Al3 Sc5 [P4/mmm], (110) face, 11.0 Å thick; v2-sregTM; work function: 3.46 eV
In1 Ti3 [Pmmn], (100) face, 11.8 Å thick; DFT-HSE06; work function: 4.34 eV
Ag4 Ca1 P2 [P4₂/mnm], (001) face, 8.2 Å thick; optB88-vdW (remark: doubtful); work function: 4.66 eV
Al3 Co4 Ta1 [I4/mmm], (100) face, 8.2 Å thick; DFT-PBEsol; work function: 4.87 eV
Al3 Ca3 Ge2 Zn1 [P6̄2m], (101̄0) face, 12.1 Å thick; DFT-HSE06; work function: 2.80 eV
Ba4Ga [I4/m], (101) surface, 11.6 Å film; DFT-PBEsol; work function: 2.34 eV
CaIrP [I41md], (110) surface, 11.7 Å film; DFT-PBEsol; work function: 3.76 eV
Au1 Ba1 Sc1 [P4/nmm], (101) face, 12.1 Å thick; DFT-HSE06; work function: 2.97 eV
Mo1 Se4 Ti1 [Cm], isolated sheet, 3-layer-thick film; vdW-DF3-opt2; work function: 5.88 eV
CaPtP [P63/mmc], (11-20) surface, 8.0 Å film; DFT-r2SCAN; work function: 3.91 eV
Al1 Ga2 Ta1, (100) thin film, ~11 Å thick ({110} of the parent tetragonal lattice), outermost Al replaced by Cd; DFT-r2SCAN; work function: 3.95 eV
Co1 Mn2 Sn1 [F4̄3m], (110) face, 8.4 Å thick; DFT (LDA); work function: 4.68 eV
Nb2 S8 Sn1 Ti1 [C2], isolated sheet, 2-layer-thick film; r2SCAN+D3(BJ); work function: 5.62 eV
Au2CuSn3 [P6322], (11-20) surface, 11.1 Å film; DFT-r2SCAN; work function: 4.48 eV
Al1 Ge2 V8 [C2/m], (001) face, 11.2 Å thick; DFT-r2SCAN (remark: doubtful); work function: 3.56 eV
Al4 Ir1 Ni2 Rh1 [R3̄m], (112̄0) face, 4.2 Å thick; DFT-HSE06; work function: 4.88 eV